{"formula": "orthorhombic Ni5RuSi6", "sg": "No. 25", "xc": "DFT-PBEsol", "E_form [eV atom⁻¹]": -0.56}
{"formula": "tetragonal Sn2TiMnLa", "sg": "No. 119", "xc": "MACE-MPA-0 (machine-learned potential)", "E_form [eV atom⁻¹]": -0.39}
{"formula": "tetragonal CuSbN2", "sg": "No. 122", "xc": "PET-OMAD-S (machine-learned potential)", "E_form [eV atom⁻¹]": 0.49}
{"formula": "tetragonal GaAg4", "sg": "No. 121", "xc": "DFT (r2SCAN)", "mean atomic volume [Å³/atom]": 18.6}
{"formula": "TiMn4Al", "sg": "F-43m", "case": "-1.5% biaxial strain in the (111) plane", "xc": "vdW-DF-cx", "density of states within about 0.2 eV of the Fermi energy [states/eV per atom]": 1.276, "energy relative to the unstrained structure [meV per atom]": 6.229, "mean biaxial stress (tension positive) [GPa]": -5.603}
{"formula": "cubic GaNiAgTi", "sg": "No. 216", "xc": "hybrid DFT (HSE06)", "remark": "doubtful: it includes the strain energy of another functional's geometry", "E_form [eV atom⁻¹]": -0.21}
{"formula": "Fe3Pd4Si", "sg": "I4/mmm", "xc": "HISS", "remark": "not the ground state", "mean atomic volume [Å³/atom]": 14.4}
{"formula": "orthorhombic Mg3BeSe2Te2", "sg": "No. 25", "xc": "SevenNet-l3i5 (machine-learned potential)", "mean atomic volume [Å³/atom]": 27.8}